First-principles data

[LDA] Sc2InN3 (space group #164): energy relative to the C2/m ordering with 44% unlike pairs = -4.940 meV/atom